{"formula": "V3W", "sg": "Fm-3m", "xc": "r²SCAN", "E_form [eV per atom]": -0.05}
{"formula": "alpha-tin monosulfide", "xc": "rev-vdW-DF2", "E_form [eV per atom]": -0.54, "experiment": "formation enthalpy -100 kJ/mol (298 K)"}
{"formula": "F7KSc2", "sg": "Cmmm", "xc": "r²SCAN", "E_form [eV per atom]": -4.06}
{"formula": "Al2C3N6", "sg": "R-3c", "xc": "HSEsol", "E_form [eV per atom]": -0.48}
{"formula": "Sc2TlP", "sg": "R-3m", "xc": "HSE06", "E_form [eV per atom]": -1.02}
{"formula": "Al4AsP3", "sg": "P-43m", "xc": "HSE06", "E_form [eV per atom]": -0.70}
{"formula": "O4Ti2V", "sg": "Cmmm", "xc": "r²SCAN+U", "E_form [eV per atom]": -2.80}
{"formula": "K3AlTe3", "sg": "P21/c", "xc": "HSE06", "E_form [eV per atom]": -1.08}
{"formula": "CNTh2", "sg": "R-3m", "xc": "LDA", "E_form [eV per atom]": -1.05}
{"formula": "In2MgN2", "sg": "R-3m", "xc": "r²SCAN+rVV10", "E_form [eV per atom]": -0.40}
{"formula": "Tb2Fe3Al", "sg": "R-3m", "xc": "r²SCAN", "E_form [eV per atom]": -0.13}
{"formula": "Ga2P2Sr", "sg": "R-3m", "xc": "rev-vdW-DF2", "E_form [eV per atom]": -0.70}
{"formula": "CuNaS3Ti", "sg": "Pnma", "xc": "r²SCAN+rVV10", "E_form [eV per atom]": -1.25}
{"formula": "rock-salt calcium telluride", "sg": "Fm-3m", "case": "spin polarisation off", "xc": "r²SCAN", "E_form [eV per atom]": -1.92, "experiment": "CaTe (Fm-3m): formation enthalpy -63 kcal/mol, or -1.37 eV/atom"}
{"formula": "Cr2TeO6", "sg": "P42/mnm", "xc": "r²SCAN", "E_form [eV per atom]": -1.89}
{"formula": "S4SnTl2Zn", "sg": "I-42m", "xc": "r²SCAN+rVV10", "E_form [eV per atom]": -0.60}
{"formula": "trigonal barium disilicide", "xc": "vdW-DF-cx", "E_form [eV per atom]": -0.45, "experiment": "BaSi2 (Pnma): formation enthalpy -36.6 kcal/mol (298 K)"}
{"formula": "MnTi3", "sg": "Immm", "xc": "r²SCAN+rVV10", "E_form [eV per atom]": -0.07}
{"formula": "SrSm2O4 (strontium samarium oxide)", "sg": "Fd-3m", "xc": "r²SCAN", "E_form [eV per atom]": -3.48}
{"formula": "Eu2SiO4 (europium orthosilicate)", "sg": "P21/c", "xc": "r²SCAN", "E_form [eV per atom]": -3.23}
{"formula": "Co3Li4O16Sb2Sn3", "sg": "Cm", "xc": "r²SCAN+U+rVV10", "E_form [eV per atom]": -1.82}
{"formula": "Ca8Ga8O19", "sg": "Cm", "xc": "r²SCAN", "E_form [eV per atom]": -2.56}
{"formula": "NiPSc2", "sg": "Amm2", "xc": "r²SCAN", "E_form [eV per atom]": -1.09}
{"formula": "Bi4O7", "sg": "P-1", "xc": "r²SCAN+rVV10", "E_form [eV per atom]": -1.26}
{"formula": "MnNi7As2", "sg": "I4/mmm", "xc": "r²SCAN", "E_form [eV per atom]": -0.18}
{"formula": "Cu2Sc", "sg": "P6/mmm", "xc": "r²SCAN", "E_form [eV per atom]": -0.19}
{"formula": "HfMoNb2", "sg": "Immm", "xc": "r²SCAN+rVV10", "E_form [eV per atom]": -0.06}
{"formula": "monoclinic Cr3Se4", "sg": "C2/m", "xc": "r²SCAN", "E_form [eV per atom]": -0.83}
{"formula": "YInS3", "sg": "Pnma", "xc": "r²SCAN", "E_form [eV per atom]": -1.53}
{"formula": "rock-salt SrS", "sg": "Fm-3m", "xc": "r²SCAN", "E_form [eV per atom]": -2.46, "experiment": "formation enthalpy -2.448 eV/atom (298 K)"}
{"formula": "Hf2Mn3Ni", "sg": "R-3m", "xc": "r²SCAN", "E_form [eV per atom]": -0.26}
{"formula": "Ga4GeSb2Se", "sg": "I-42m", "xc": "r²SCAN+rVV10", "E_form [eV per atom]": -0.25}